{"compound": "Li₂Mn₅O₁₀", "space_group": "P1̄", "method": "r2SCAN+U", "maximum magnetic moment on an individual atom [Bohr magnetons]": 4.05, "magnetic polarization J [T]": 0.00, "energy change from FM to the most stable non-FM ordering [meV per magnetic atom]": -1}
{"compound": "Tm3S4", "space_group": "Cmmm", "system": "(021) surface", "method": "r2SCAN+rVV10", "γ_surf [J/m²]": 0.76}